First-principles data

We ran r²SCAN+rVV10 on a surface O atom (bonded to 3 Hf, and to Zr of the adsorbate; 0.6 Å below the adsorbate-free surface's top heavy atom) beside the adsorbed product of the step ZrCp(NMe2)3 → Zr(C5H5)(NMe2)2* + NMe2* on bare monoclinic HfO2(-111) (coverage 0.76 per nm²) (remark: the product may have lower forms) and found that its min. O-Hf bond distance is 2.14 Å, its d_max(O–Hf) is 2.37 Å and its d(O–Zr_ads) is 2.29 Å.

We ran binary-encounter-Bethe (BEB) theory on G0W0 levels//ωB97X-D3(BJ) on gaseous SiF2(NHMe) (name: difluoro(methylamido)silicon) (remark: this method missed its lab check) and found that its total electron ionization (EI) cross-section maximum is 10.2 Å².

When a Ga atom (in C2H7GaNO; bonded to O and N, and to 2 O of the surface) of the adsorbed product of the step O-Ga(NMe2)2* + H2O → O-Ga(NMe2)(OH)* + HNMe2 (earlier: Ga(NMe2)3 monomer binds at O-H and loses NMe2 as HNMe2) on a-InGaZnO4 with OH coverage of 6.9 nm⁻² (coverage 0.86 per nm²) is calculated with r²SCAN ΔSCF on r²SCAN+rVV10 geometries (remark: its lab check passed, but had no case like this; one small patch, and a learned potential made the glass; the surface is metastable, as it has a lower form; the product may have lower forms), the E_B(Ga 2p3/2) − E_B(substrate Ga 2p3/2) is 0.70 eV, the initial-state contribution to the Ga 2p3/2 core-level shift relative to the substrate peak is 0.32 eV and the final-state term of ΔE_B(Ga 2p3/2) relative to the substrate peak is 0.38 eV.

We ran transition-state theory on RPBE//r²SCAN+rVV10 on the reaction Si-N-H* + AlCl3 → Si-N-AlCl2* + HCl (next cycle's ligand exchange; following N-H* + SiCl4 → N-SiCl3* + HCl and then N-SiCl3* + NH3 → N-SiCl2(NH2)* + HCl and then N-SiCl2(NH2)* + NH3 → N-SiCl(NH2)2* + HCl and then N-SiCl(NH2)2* + NH3 → N-Si(NH2)3* + HCl; the grafted Si is bonded to one NH of the surface) on NH2/NH-terminated β-Si3N4(0001) (6.0 and 6.0 nm⁻², respectively) (1.50 nm² cell) (remark: r2SCAN+rVV10 missed its lab check on barriers) and found that its log10 of the first-order rate constant in s⁻¹ for barrier crossing from the adsorbed state at 100 °C is 1.1, its log10 of the first-order rate constant in s⁻¹ for barrier crossing from the adsorbed state at 200 °C is 3.5, its log10 of the first-order rate constant in s⁻¹ for barrier crossing from the adsorbed state at 300 °C is 5.0 and its log10 of the first-order rate constant in s⁻¹ for barrier crossing from the adsorbed state at 400 °C is 6.1.